DFT results

compound & case & functional & remark & ⁹¹Zr quadrupole coupling constant C_Q [MHz] & quadrupole asymmetry parameter \\
\hline
m-zirconia & Te_O defect, charge +1, spin 1/2, on the O site with 3 Zr at a mean 2.09 Å, about C1 symmetry, nucleus: Zr with 6 O at 2.04 to 2.31 Å and 1 Te at 2.71 Å, 2.71 Å from the atom with the most spin & HSE06 & this charge is never the stable one; the sign means little, as η is near 1 & 25.8 & 0.93 \\